Simulation summary

Q: What does r²SCAN give for the H interstitial near the interface between HfO₂/SiO₂ and Si₀.₅Ge₀.₅(001) strained to Si (0.6 Å into the amorphous SiO2 from interface 1, the upper (001) face of Si0.5Ge0.5 against SiO2, bonded to 1 Ge + 1 Si at charge +1, bonded to 1 Si at charge -1, Fermi level at the VBM of Si0.5Ge0.5, against H2 molecules) (remark: one site in one model; its depth differs with its charge; not checked against measurements)?
A: The formation energy (charge +1) is 1.08 eV.

Q: What does HSE06 give for substitutional In on an Hf site near the amorphous HfO₂/amorphous In₃GaZn₂O₈ interface (0.7 Å into amorphous HfO₂ from interface 2, site bonded to 8 O, EF at the VBM of amorphous In₃GaZn₂O₈, vs tetragonal In and hcp Hf) (remark: one site in one model; includes a wider rearrangement of the stack; a hybrid's energy for a metal is a doubtful reference; not checked against measurements)?
A: The formation energy (charge +1) is 6.81 eV.

Q: What does r²SCAN give for substitutional Zn on an Al site near the amorphous Al₂O₃/amorphous InGaZn₄O₇ interface (0.1 Å into the amorphous Al2O3 from interface 2, at a site bonded to 4 O, Fermi level at the VBM of amorphous InGaZn4O7, against hcp Zn and fcc Al) (remark: one site in one model; not checked against measurements)?
A: The formation energy (charge -1) is 6.36 eV.

Task: estimate the HISS result for an O vacancy near the interface of HfO2 on GaN(0001) (3.9 Å into the amorphous HfO2 from interface 2, the N face, (000-1), of GaN against HfO2, at a site bonded to 4 Hf, Fermi level at the VBM of GaN, against O2 molecules) (remark: one site in one model; not checked against measurements).
Answer: formation energy (charge +1) 3.53 eV and formation energy (charge 0) 6.60 eV

Task: estimate the RPBE//rev-vdW-DF2 result for Ni(dmap) adsorbed on Ni/Si-terminated NiSi(111) precovered with 13.0 Si per nm² (1.54 nm² cell, dmap: 1-dimethylamino-2-propoxide) (remark: the same calculation in rev-vdW-DF2 missed its lab check on clean surfaces; the surface itself rearranges; the search may have missed a lower arrangement of the layer).
Answer: formation energy (against Ni(s), CH4(g), H2O(g), NH3(g) and H2(g)) 3.88 eV

Q: What does r²SCAN give for near-interface H interstitial in GeO₂/Ge(111) (2.9 Å inside the Ge at interface 1, bonds to 1 Ge in the +1 charge state and to 1 Ge in the -1 charge state, Fermi level at Ge VBM, against molecular H₂) (remark: one site in one model; its depth differs with its charge; not checked against measurements)?
A: The formation energy (charge +1) is 0.98 eV.

Task: estimate the r²SCAN result for O at an interstitial site in amorphous In-Ga-Zn oxide (In:Ga:Zn = 2:1:2 at. ratio) (site hosting a peroxide anion at net defect charge 0, cation–O distances 1.88 Å (Ga) and 2.24 Å (In) for one atom, 2.19 and 2.24 Å (both In) for the other, electron chemical potential at the CBM, ½O₂ reference state) (remark: a learned potential made the glass; not checked against measurements, and a related check on crystals missed; a single hole may be bound too weakly; one site in one model; includes a lasting rearrangement of the glass; a lower form of another sort isn't counted).
Answer: formation energy (charge -1) 0.42 eV

Q: What does HISS give for H_i near the amorphous-SiO₂/β-Ga₂O₃(2̄01) heterointerface (0.1 Å into the β-Ga2O3 from interface 2, bonded to 1 O at charge +1, bonded to 1 Ga at charge -1, Fermi level at the VBM of β-Ga2O3, against H2 molecules) (remark: one site in one model; not checked against measurements)?
A: The formation energy (charge +1) is -4.95 eV.

Q: What does HSE06 (relaxed in HSE06) give for one F atom replacing one O atom in a-InGaZnO₄ (at an O site with original bond lengths of 1.84 and 1.88 Å (Ga–O) and 2.03 Å (Zn–O), EF at the CBM, relative to ½F₂ and ½O₂) (remark: a learned potential made the glass; not checked against measurements; one site in one model; includes a lasting rearrangement of the glass)?
A: The formation energy (charge +1) is -0.71 eV.

Task: estimate the r²SCAN+rVV10//rev-vdW-DF2 result for HfHCp(NH) adsorbed on Hf/N-terminated HfN(100) (remark: the same calculation in rev-vdW-DF2 missed its lab check).
Answer: formation energy (against Hf(s), CH4(g), NH3(g) and H2(g)) 2.10 eV

Task: estimate the r²SCAN+rVV10//rev-vdW-DF2 result for SiHCH₃ adsorbed on the Si-terminated HfSi(210) surface (b < c < a) (remark: the same calculation in rev-vdW-DF2 missed its lab check).
Answer: formation energy (against CH4(g), SiH4(g) and H2(g)) -0.50 eV

Q: What does HSE06 give for substitutional N on the O site near the interface of Al₂O₃ on Al₀.₂₅Ga₀.₇₅N(0001) (1.7 Å into the amorphous Al2O3 from interface 2, the N face, (000-1), of Al0.25Ga0.75N against Al2O3, at a site bonded to 3 Al, Fermi level at the VBM of Al0.25Ga0.75N, against N2 molecules and O2 molecules) (remark: one site in one model; the defect moves or rebonds away from this site; not checked against measurements)?
A: The formation energy (charge -1) is 6.53 eV.

Task: estimate the HSE06 result for a Ga vacancy near the interface of SiO2 on the polar faces of Al0.25Ga0.75N (5.8 Å into the Al0.25Ga0.75N from interface 1, the metal face, (0001), of Al0.25Ga0.75N against SiO2, at a site bonded to 4 N, Fermi level at the VBM of Al0.25Ga0.75N, against α-Ga) (remark: one site in one model; not converged with the cell's size; an unsure charge correction; a hybrid's energy for a metal is a doubtful reference; not checked against measurements).
Answer: formation energy (charge -2) 11.22 eV and formation energy (charge -3) 13.50 eV

Q: What does HSE06+D3(BJ) give for interstitial H near the interface of amorphous Al2O3 on SnO(001) (0.2 Å into the SnO from interface 1, bonded to 1 O at charge +1, bonded to 1 Sn at charge -1, Fermi level at the VBM of SnO, against H2 molecules) (remark: one site in one model; not checked against measurements)?
A: The formation energy (charge +1) is -0.18 eV, the formation energy (charge 0) is 1.57 eV and the formation energy (charge -1) is 1.13 eV.

Q: What does PBEsol on r²SCAN geometries give for a neutral ruthenium-site vacancy (V_Ru) in RuAl (Pm3̄m) (Δμi ≤ 0 and vacancy E_f ≥ 0 as the only bounds on the rich limits, no limits from other compounds) (remark: not checked against measurements)?
A: The formation energy (Ru-rich) is 1.76 eV and the formation energy (Al-rich) is 0.51 eV.

Task: estimate the optB88-vdW//rev-vdW-DF2 result for CH on the Al/Cu-terminated η2-CuAl(001) surface, with a the longest and b the shortest cell axis (remark: the same calculation in rev-vdW-DF2 missed its lab check).
Answer: formation energy (against CH4(g) and H2(g)) 1.30 eV